First-principles data

| Compound | Space group | Method | Specific surface energy [J/m2] |
|---|---|---|---|
| Zn2GeS4 (110) | I-4 | DFT (r2SCAN) | 0.65 |